## bare α-quartz SiO2(0001) closed by siloxane bridges, etch step (*O)2SiF2 + HF(g) → (*O)SiF3 + *OH (HF breaking the Si-O back bond; once the site has reacted with 2 HF), 1.44 nm² surface cell
r2SCAN+rVV10 results
remark: not checked against measurements
ΔE_ads prior to reaction (< 0 when bound): -0.28 eV
energy change on forming the product from the separated reactants: -0.41 eV
E(product) − E(separated reactants) at the best site found: -0.61 eV

## β-Si3N4(0001) with 6.0 NH2 and 6.0 NH per nm², reaction Si-N-H* + Si2Cl6 → Si-N-Si(SiCl3)Cl2* + HCl (next cycle's ligand exchange; following N-H* + SiCl4 → N-SiCl3* + HCl and then N-SiCl3* + NH3 → N-SiCl2(NH2)* + HCl and then N-SiCl2(NH2)* + NH3 → N-SiCl(NH2)2* + HCl and then N-SiCl(NH2)2* + NH3 → N-Si(NH2)3* + HCl; the grafted Si is bonded to one NH of the surface; SiCl3 = trichlorosilyl), 1.50 nm² cell
HSE06-D3(BJ)//r2SCAN+rVV10 with a CCSD(T) cluster correction results
remark: not checked against measurements
ΔE_ads of the pre-reaction complex (negative when bound): -1.05 eV
energy of reaction ΔEr (reactants and products both separated): -0.52 eV
reaction energy from isolated reactants to adsorbed products (before desorption): -0.84 eV
ΔE for desorption of the volatile product: 0.32 eV